First-principles data

SrAl2Ge2 (P-3m1) by r²SCAN+rVV10 => shear modulus G 45 GPa, E 110 GPa
Zn₂Ni (Pnma) by r2SCAN meta-GGA => ρ 8.55 g/cc, energy relative to competing phases 35 meV per atom, E_coh per atom 2.72 eV/atom, N(E_F) 0.43 per eV per atom
AlN (Fm3̄m) by HSE06 hybrid DFT => calculated band gap 6.08 eV [measured: AlN (wurtzite, P63mc): band gap = 6.2 eV (300 K, direct)]
NaRuO3 (Pnma) by HSE06, on the structure from r²SCAN, of the electrons alone, at long wavelengths => optical refractive index 3.344, refractive index anisotropy (Δn) 0.092
ZnCo₇B₄(012) surface (Amm2) by r2SCAN meta-GGA => specific surface energy 2.64 J m⁻²
Zn₂Ni₄CoSi₈ (R3̄m) by GGA-PBEsol => ρ 5.51 g/cc, energy relative to competing phases 39 meV per atom, N(E_F) 0.31 per eV per atom
Ga₂MgSiN₄(110) surface (Pmn2₁) by r2SCAN meta-GGA => E_vac − E_VBM 5.16 eV
In₃AuTe₅ (P1) by r²SCAN+rVV10 => cell volume per atom 34.1 Å^3/atom
Al₂Zr₄C₅ (P3̄m1) by r2SCAN meta-GGA => formation energy from the elements -0.75 eV/atom
AuGdO₃ (Pbcm) by r2SCAN meta-GGA => ρ 9.70 g/cc, energy relative to competing phases -27 meV per atom, E_coh per atom 5.23 eV/atom
Ta₂HfSc₆C₆N₃ (C2/m) by r²SCAN, with independent particles => thin-film extinction coefficient (k) at λ = 248 nm 1.56, n_film(248 nm) 2.60
Mg2TiS4 (Imma) by TASK => calculated TASK band gap indirectness (E_dir − E_g) 0.00 eV
Cd₂Te₃I₂Br₂ (P3̄m1) by r²SCAN+D4 with the gap of HSE06, with independent particles => thin-film extinction coefficient (k) at λ = 193 nm 1.32, n_film(193 nm) 2.04
LaOSe (P2₁/c) by HSE06 hybrid DFT => calculated minimum direct band gap 2.09 eV
Co₃LaO₆ (Cmcm) by r2SCAN meta-GGA => calculated band gap 1.88 eV
Sc₄O₅ (I4/m) by GGA-PBEsol => cell volume per atom 11.4 Å^3/atom